First-principles data

crystal, space group, functional, remark, computed electronic band gap [eV]
K2NaNbOF5, I4mm, HSE06 hybrid DFT, -, 3.27
C14H10CuO4, P2_1/c, HSE06 hybrid DFT, -, 3.01
C16H12CuN8, C2/c, HSE06 hybrid DFT, -, 3.94
SrMg3(CO3)4, R32, HSE06 hybrid DFT, -, 6.95
Fe3Ir2Pd, P4/mmm, HSE06 hybrid DFT, -, 0.00
magnesium metaphosphate (MgP2O6), C2/c, GW (G0W0 from r²SCAN), -, 9.80
CsLa(SeO4)2, P-3, r2SCAN meta-GGA, -, 4.99
LaCuSe2, P2/m, HSE06 hybrid DFT, -, 1.83
SrTm2S4, Pnma, r2SCAN meta-GGA, 4f levels left out, 2.21
ordered Cu3Ta0.5Nb0.5Se4, F-43m, HSE06 hybrid DFT, -, 2.30
AcSbBr6, C2/m, HSE06 hybrid DFT, -, 3.24
RbBiNiCl6, P312, HSE06 hybrid DFT, -, 4.06
Tl2Cu(SeO4)2·6H2O, P2_1/c, r²SCAN+U, -, 2.62
Ta3Te4S2, P3m1, HSE06 hybrid DFT, -, 0.00
HgCd2AuO4, C2/m, HSE06 hybrid DFT, -, 0.25
C7H9BrClNO4, P-1, r²SCAN+rVV10, -, 4.17
Na3HF2, Immm, r2SCAN meta-GGA, -, 5.15
HfTi2Ni4Sb4, I-42m, HSE06 hybrid DFT, -, 0.90
Rb2GeO3, P2_1/c, HSE06 hybrid DFT, -, 4.80
RbAuO, I4/mmm, HSE06 hybrid DFT, -, 2.73
ThNp3S4, Cmmm, HSE06 hybrid DFT, -, 0.00
Ti4Fe5Ga, P4/mmm, r2SCAN meta-GGA, -, 0.00
Ba8CaB6N12, Pm-3m, HSE06 hybrid DFT, -, 3.26
Cd5(BO3)3F, Cm, HSE06 hybrid DFT, -, 3.39